Simulation summary

Calculations on trigonal Zr2PdPt3Al2 intermetallic in P3m1 with HSE06 yield a calculated band gap E_g of 0.0 eV. Calculations on Rb2SiGeH6 in Pm with N12 yield an electron band mass of 0.69 mₑ. With r2SCAN, we obtain for monoclinic Cu4ZnAl intermetallic in C2/m (remark: doubtful: it relaxed to a cell whose proportions differ from the given one's by over 8%) a formation enthalpy of -0.1 eV per atom. With HSE06, we obtain for antiperovskite Co3InN a lowest zone-center optical phonon frequency (negative if imaginary) of 172.6 cm^-1. With rSCAN, we obtain for orthorhombic yttrium nickel germanide YNi4Ge in Cmmm a calculated band gap E_g of 0.0 eV. Calculations on hexagonal Zr2N2Se in P63/mmc (P = 8 GPa) with r2SCAN yield a lowest zone-center optical phonon frequency (negative if imaginary) of 81.50 cm^-1. With LDA, we obtain for monoclinic calcium hafnium oxide Ca2Hf3O8 in C2/m an electron band mass of 0.95 mₑ. Calculations on monoclinic K2HgBr2Cl2 in C2/m with PBEsol yield a formation enthalpy of -1.4 eV per atom. Calculations on trigonal ReWS3Se in P3m1 with rVV10 yield a volume per atom of 19 Å³/atom. With rMS-RPBEl, we obtain for orthorhombic Ag2SiSe3 in Cmc21 a calculated band gap E_g of 0.8 eV. Calculations on omega-phase Ti (ε_[1-100] = -2.4%, uniaxial) with PBEsol (remark: without LO-TO splitting) yield a maximum zone-center phonon frequency (no LO-TO splitting) of 225 cm^-1. With optB88-vdW, we obtain for ScNaSSe in R3m a volume per atom of 24 Å³/atom. With MACE-MPA-0 (machine-learned potential), we obtain for tetragonal manganese silicide Mn3Si in P4/mmm a formation enthalpy of -0.3 eV per atom. As measured, Mn3Si (Fm-3m) has a formation enthalpy of -137 kJ/mol (298 K). Calculations on tetragonal zirconium palladium arsenide Zr2PdAs3 in P-4m2 with r2SCAN+SOC yield a near-Fermi-level density of states (DOS, window half-width ≈ 0.4 eV) of 0.403 states/eV per atom. Calculations on hexagonal titanium selenide Ti2Se in P63/mmc (-3.6% equibiaxial strain in (0001)) with rev-vdW-DF2 (remark: without LO-TO splitting) yield a maximum zone-center phonon frequency (no LO-TO splitting) of 337 cm^-1. With LDA, we obtain for tetragonal cadmium lead phosphide CdPbP2 in I-42d a volume per atom of 26 Å³/atom.